DFT results

Calculations on perovskite (SrHfO3)_8 containing 1 substitutional C at Hf positions (stress-free, space group P1, pseudocubic axes a ≤ b ≤ c) with DFT (LDA) (remark: not checked against measurements) yield a unit cell parameter a of 4.022 Å, a b of 4.024 Å, a c-axis length of 4.041 Å, a V/Z of 65.39 Å^3, an average cation–anion–cation bond angle between linked octahedra of 153.9 deg and a maximum angular distortion of the unit cell from 90° of 1.1 deg. Calculations on Mn diffusion along the coincidence interface of Cu(111) with O-terminated α-Al2O3(0001) (matched at 13:4 surface cells, rotated by 13.9°, Al2O3 strained by -4.2% and -4.2%) with RPBE (remark: the same calculation in r2SCAN missed its lab check; an idealized interface; metastable, as the host can rebuild around the defect) yield a relative energy of the substitutional Mn–vacancy pair on Cu sites, referenced to the most stable Mn state there of 0.00 eV. With HSE06 + one-dimensional multiphonon theory, we obtain for B on C's site next to Mg on Si's site in 4H-SiC (space group P63mc) (on the hexagonal site of C and the hexagonal site of Si, net spin 0 μB at charge +3 and 1 μB at charge +2, in a metastable form at charge +2) (remark: it has rearranged away from the named sites; the same atoms are lower as another defect; one charge is never the lowest (negative U); the repulsion is overstated; such values missed their lab check badly, and real capture can be far faster) a hole capture cross section by direct multiphonon emission at 300 K for the defect in charge state +2 of 3.4e-22 cm², a hole capture cross section by direct multiphonon emission at 150 K for the defect in charge state +2 of 6.6e-24 cm², a hole capture cross section by direct multiphonon emission at 450 K for the defect in charge state +2 of 3.5e-21 cm², a nonradiative hole capture coefficient at 300 K, direct multiphonon emission, for a centre initially in charge state +2 of 3.1e-15 cm³/s and a thermal activation energy of σp near 300 K, hole capture by the defect in charge state +2 of 0.15 eV. Calculations on the band of the C-C stretch of CH bonded to two C and Ru (the 3rd highest in wavenumber of 4 such; one mode per cell) at the reacting site after the step RuCp2 → C10H9Ru* + H* (RuCp2 dissociates at a C-H bond of a ring) on pristine Ru(0001) (1.0 nm² cell) with r²SCAN+rVV10 (remark: the product may have lower forms) yield a mean length of the bonds involved in the stretch of 1.429 Å and a Cartesian IFC between the bonded atoms in the bond direction of 27.8 eV/Å². Calculations on Ti on Hf's site in HfSiO4 (space group I41/amd) (net spin 1 μB at charge +1 and 0 μB at charge 0) with HISS (remark: from an extrapolated curve; such values missed their lab check) yield a Franck–Condon energy EFC in final charge state +1, from the ground-state geometry of initial charge state 0 of 1.63 eV and a Huang-Rhys parameter for charge state +1, from the relaxed geometry of charge state 0 of 43. With DFT (r2SCAN), we obtain for a Ga atom (bonded to 4 O; to 5 O without the defect; 3.01 Å from the defect) at an O vacancy (charge +2; the missing O was bonded to 1 In and 2 Ga; nearest metals Ga at 2.0 Å, In at 2.0 Å, Ga at 3.0 Å, Ga at 3.1 Å and Ga at 3.5 Å) in amorphous mixed oxide of indium, gallium and zinc in the atomic proportions 2:3:1 (remark: such values missed their lab check; a learned potential made the glass) a quadrupole interaction constant C_Q of the ⁷¹Ga nucleus of -25.6 MHz and a quadrupolar asymmetry parameter ηQ of 0.38. With r²SCAN+rVV10, we obtain for Pca21 Al:ZrO2 (6.25% Al on the cation sublattice, 1.56% compensating V_O on the O sublattice, dopants filling adjacent (001) cation planes in sequence) (stress-free, Zr30Al2O63 cell, uniform polarization reversal through the tetragonal structure) (remark: not checked against measurements; the reversed state isn't stable) a barrier to reach the tetragonal phase of 25.8 meV per formula unit. Calculations on an O atom (neighbours Zn at 1.92 Å (which has 4 O), In at 2.08 Å (5 O), In at 2.10 Å (6 O), Zn at 2.41 Å (5 O)) in a-InZnO (In:Zn = 1:1) (defect-free, quenched sample 6, rearranged to a lower form, 1 eV broadening, energy scale calibrated to ZnO's measured peak) with r²SCAN with half a core hole (remark: not checked against measurements; a learned potential made the glass) yield an O K-edge absorption cross section at the 1st of 3 peaks of 1.14 Mb, an O K-edge absorption cross section at the 2nd of 3 peaks of 0.77 Mb and an O K-edge XAS peak height (absolute cross section, 3rd of 3 peaks) of 0.46 Mb. With DD-RSH-CAM, we obtain for the Nb_{Zr} defect in zirconium orthosilicate (space group I4_1/amd) (remark: this method missed its lab check on levels) an emission bandwidth at 300 K for hole capture by a center of charge 0 of 0.76 eV. Calculations on Au on Al's site in α-Al2O3 (space group R-3c) (charge +1, spin 1/2, about C1 symmetry, nucleus: O with 3 Al at 1.91 to 2.08 Å and 1 Au at 2.01 Å, 2.01 Å from the atom with the most spin) with hybrid DFT (HSE06) yield an atomic p spin population ρp (PAW sphere) of 0.031 electrons. With HSE06 ΔSCF on r²SCAN geometries, we obtain for the Ti_{Hf}-Li_{i} associate in monoclinic hafnia (charge +1, atom: O with 1 Ti at 1.95 Å, 1 Li at 2.10 Å and 2 Hf at 2.15 to 2.21 Å, 2.0 Å from the defect) (remark: such values missed their lab check) an O 1s core-level shift relative to the same site in the perfect crystal of 0.33 eV and a ΔEB(O 1s) relative to the perfect-crystal O site average of 0.07 eV. Calculations on the Se_{Si}-O_{i} associate in silicon (charge +1, spin 1/2, about Cs symmetry, nucleus: Si with 1 O at 1.60 Å, 2 Si at 2.32 Å and 1 Se at 2.44 Å, 4.09 Å from the atom with the most spin) with r²SCAN on HSE06 geometries (remark: probably depends on the cell's size) yield an integrated spin magnetization in the atom's Voronoi volume of 0.064 electrons. Calculations on a Ga atom (bonded to 4 O; 3.88 Å from the defect) at interstitial H (charge -1; as a hydroxyl; nearest metals Ga at 2.4 Å, Zn at 2.4 Å, Zn at 2.5 Å, Zn at 2.6 Å and Zn at 2.7 Å) in a-GaZnO (Ga:Zn = 1:2) with DFT (r2SCAN) (remark: not checked against measurements; a learned potential made the glass; metals trap two of the electrons, and in HSE06 such forms are almost never as stable as charge +1; without the cell's charged background, about 0.2 eV higher per unit of positive charge; with the core hole its sign may differ) yield an initial-state Ga 1s core-level binding energy shift relative to the Ga average in the defect-free film of 0.09 eV and an initial-state Ga 1s core-level binding energy shift relative to the same atom in the defect-free structure of 0.29 eV. Calculations on the NbF5 + In(CH3)3 → Nb(CH3)F4 + In(CH3)2F TS (ligand exchange, gas phase) (singlet path, step 2 of 2) with ωB97X-D3(BJ) yield an unsigned imaginary frequency νi of 67 cm-1 and a Hirshfeld fragment charge (first reactant) of -0.29 e. With r²SCAN on HSE06 geometries, we obtain for the N_{O}-W_{In} associate in IGZO (space group P2/m) (Ga and Zn ordered in rows, charge +1, spin 1/2, on the In site with 6 O at a mean 2.19 Å and the O site with 1 Ga and 3 In at a mean 2.15 Å, about Cs symmetry) (remark: sensitive to the k-mesh) a total spin population on the Ga atoms of 0.00 electrons, a total spin population on the In atoms of 0.05 electrons, a total spin population on the N atoms of -0.03 electrons, a total spin population on the O atoms of 0.22 electrons, a total spin population on the W atoms of 0.75 electrons and a total spin population on the Zn atoms of 0.01 electrons. With hybrid DFT (HSE06), we obtain for vanadium (V, which isn't a vacancy) on Ga's site in CuAu-I ordered InGaAs2 (space group P-4m2) (an ordered alloy, in its lowest form at each charge) (remark: not checked against measurements) a ΔE^f (q = 0, hydrostatic, ΔV/V0 = -1.5%) of 8 meV, a ΔE^f (q = 0, hydrostatic, ΔV/V0 = +1.5%) of -7 meV, a ΔE_form (-2% biaxial strain, (001) plane, q = 0) of 36 meV, a ΔE_form (+2% biaxial strain, (001) plane, q = 0) of -43 meV, a change in formation energy at -1% strain under uniaxial stress along [100] of the tetragonal cell, charge state 0 of 9 meV and a change in formation energy at +1% strain under uniaxial stress along [100] of the tetragonal cell, charge state 0 of -11 meV. Calculations on a C atom (bonded to 3 H and Al; one of 2 alike) of intact adsorbed AlMe2(OiPr) on bare GaAs(110) (coverage 0.74 per nm²) with r²SCAN on r²SCAN+rVV10 geometries yield a C Bader charge (ground state) of -0.70 e, a Bader charge on core-ionised C, counting the hole's positive charge of -1.34 e, a screening electrons gained by the adsorbate with the core hole (Bader count, which overstates charge transfer) of 0.16 and a peak-to-peak variation of the initial-state carbon 1s shift among like atoms of 0.32 eV. Calculations on the oxidation of the Si–Ge bond in the SiGe cluster model Si(OH)3-Ge(GeH3)3 by HO2⁻ in water (3 further explicit waters, etchant at 1 mol/L, multistep oxidation) with ωB97M-V/SMD//B3LYP-D4 (remark: this method missed its lab check; the change with temperature is unreliable; a structure keeps a stray imaginary mode; ωB97M-V's barriers for Ge and SiGe are far above those from measured etch rates) yield a largest free energy barrier at 80 °C measured from the reactants or any preceding minimum of 35.0 kJ/mol and a per-bond log10 TST rate (rate in s⁻¹) for 1 M etchant at T = 80 °C of 7.7. Calculations on the etch step *Al + *NH + HF(g) + H2O(g) → *Al-F + *NH-H + H2O(g) (HF splitting its H-F bond over Al and NH, with H2O as the proton's relay) on AlN(10-10) with coadsorbed OH (one on each surface Al) and H (one on each surface N) (0.93 nm² cell) with RPBE//r²SCAN+rVV10 (remark: not checked against measurements; other bonds change too; the surface is metastable, as it has a lower form) yield an energy of the separated products relative to the separated reactants of -0.20 eV. Calculations on an O atom (bonded to 1 In and 3 Zn; 3.12 Å from the defect) at two interstitial H from a split H2 (charge 0; as one H on metal and a hydroxyl; the metals nearest to either H are Zn at 1.6 Å, Zn at 2.4 Å, Zn at 2.5 Å, In at 2.6 Å and In at 2.7 Å) in amorphous In-Zn oxide (In:Zn = 1:5) with DFT (r2SCAN) (remark: such values missed their lab check; a learned potential made the glass; includes a lasting rearrangement of the glass) yield a ¹⁷O quadrupole coupling constant (C_Q) of 0.81 MHz and a quadrupolar asymmetry parameter ηQ of 0.50. Calculations on AlP:Cd (F-43m, [Cd] = 1.5×10²¹ cm⁻³, 6.25% of the Al sublattice) (periodic array of neutral dopants, at the undoped r2SCAN lattice, no spin-orbit coupling) with HSE06 on r²SCAN geometries (remark: this method missed its lab check) yield a Drude effective mass for an equal density of holes in the rigid bands of the undoped host of 0.638 mₑ and an unscreened intraband plasma energy ħω_p of the dopant-free host with the Fermi level rigidly shifted to the same hole density of 1.81 eV. Calculations on the Zr–O scission reaction between HF and a water-solvated zirconium silicate cluster (ZrF3-OSi(OH)3) (3 further explicit waters, etchant at 1 mol/L, a path on which the metal first binds the new group) with PBE0-D3(BJ)/SMD//B3LYP-D4 (remark: this method missed its lab check; the metal has fewer neighbors than in many solids, so may react far more easily than its film; the metal may hold too few waters; ωB97M-V's barriers on metals are below measured ones; forms with a further bridge, which can be much lower, were left out) yield a largest free energy barrier at 25 °C measured from the reactants or any preceding minimum of 36.7 kJ/mol and a per-bond log10 TST rate (rate in s⁻¹) for 1 M etchant at T = 25 °C of 6.4. With HISS, we obtain for a Ga vacancy near the interface of Al2SiO5 on GaN(0001) (0.8 Å into the GaN from interface 1, the Ga face, (0001), of GaN against Al2SiO5, at a site bonded to 3 N + 1 O, Fermi level at the VBM of GaN, against α-Ga) (remark: one site in one model; a hybrid's energy for a metal is a doubtful reference; not checked against measurements) a formation energy, charge state +1 of 6.16 eV, a formation energy, charge state -1 of 9.31 eV, a formation energy, charge state -2 of 11.69 eV and a formation energy, charge state -3 of 14.80 eV. Calculations on gaseous TaF4(NiPr2) (name: (diisopropylamido)tetrafluorotantalum) with B2GP-PLYP-D3(BJ)//ωB97X-D3(BJ) (remark: not checked against measurements; the ion is at best metastable) yield an adiabatic ionization energy of 8.50 eV. Calculations on interstitial O (charge 0; 3.2 Å into the amorphous InGaZnO4 from the interface; nearest its centre are O at 0.0 Å, O at 1.5 Å and In at 2.2 Å) in a stack of a-SiO2/a-InGaZnO4 stack with PBEsol on HSE06 geometries (remark: atoms' shifts narrowly missed their lab check; one small model of the interface; includes a wider rearrangement of the stack) yield a defect-induced ΔEB(O 1s) (initial state, one atom 3.2 Å from the defect center, higher of 2 distinct values there) of -0.14 eV, an initial-state O 1s binding energy shift due to the defect, for a single atom 3.3 Å from the defect centre of -0.31 eV, a defect-induced initial-state Ga 2p binding-energy shift for one atom 3.3 Å from the defect center (lower-valued of 2 site types at that distance) of -0.15 eV and a defect-induced ΔEB(Ga 2p) (initial state, one atom 3.3 Å from the defect center, higher of 2 distinct values there) of 0.00 eV. With B2GP-PLYP-D3(BJ)//ωB97X-D3(BJ), we obtain for dissociative electron attachment to gas-phase BH2(NiPr2) forming NiPr2⁻ and BH2 (remark: not checked against measurements) a thermochemical threshold at 0 K of 4.78 eV. With r²SCAN+rVV10, we obtain for the reaction Si-C + CH3OH → Si-OCH3 + H-C of one molecule with one Si-C bond in amorphous silicon oxycarbide with 9% C and no H (modelled as Si42C10O64) (at the bond with the lowest transition state found) (remark: barely checked against measurements; the glass is a bond-switching model; probably about 0.2 eV too low, to judge by coupled cluster on molecules) a transition-state energy above the molecule's lowest state beside the bond of 0.73 eV. With harmonic transition-state theory on rev-vdW-DF2, we obtain for the reaction SiF2I2* → SiFI2* + F* on Co/Si-terminated CoSi2(110) (remark: this method missed its lab check on barriers; the path may rise further; only an estimate, as no saddle converged) a log10(kf/s⁻¹) at 200 °C of 11.5, a log10(kf/s⁻¹) at 300 °C of 11.6, a log10(kf/s⁻¹) at 400 °C of 11.7, a log10 of the reverse rate constant in s⁻¹ at 300 °C, per site at unit coverages of 4.2 and a reactive sticking coefficient at 300 °C (log10) of 0.0. With optB86b-vdW, we obtain for a bilayer of GaSe-type Ga2SeTe (Se-Ga-Ga-Te from the bottom) in AbbA CbbC stacking (sites lettered from the bottom, anions in capitals) (remark: not checked against measurements) an electrostatic potential difference (vacuum above minus vacuum below) of 637.8 mV, an interlayer shear mode (SM) frequency for rigid layers of 13.9 cm-1 and a layer-breathing phonon frequency with the layers treated as rigid of 22.2 cm-1. With ωB97M-V/SMD//B3LYP-D4, we obtain for the aqueous oxidation of the Si-Si bond of SiF2-Si on an edge of a ten-atom cage cut from silicon and capped with H, as on a (100) face (a cluster model of silicon) by H2O2 with NH3 (3 further explicit waters, etchant at 1 mol/L, its parts already together, an alternative to the lowest path found, multistep oxidation) (remark: this method missed its lab check) a largest free energy barrier at 25 °C measured from the reactants or any preceding minimum of 34.6 kJ/mol. Calculations on a Ga atom (bonded to 5 O at 1.89 to 2.06 Å) in amorphous In-Ga-Zn oxide (In:Ga:Zn = 1:2:1) (defect-free, quenched sample 8) with HSE06 on r²SCAN geometries (remark: such values missed their lab check; a learned potential made the glass) yield a quadrupole interaction constant C_Q of the ⁷¹Ga nucleus of 9.0 MHz. With HISS, we obtain for Cl on O's site in amorphous In-Ga oxide (In:Ga = 3:1) (remark: a learned potential made the glass; not checked against measurements; the sites that gave a value needn't be typical; some of the neutral vacancies are shallow in r2SCAN, and may ionise in a larger cell) a standard deviation over sites of the Fermi level, counted upwards from the conduction band minimum, at which the ion takes two electrons and parts into a neutral O vacancy and a distant ion (charge +1) of 0.35 eV.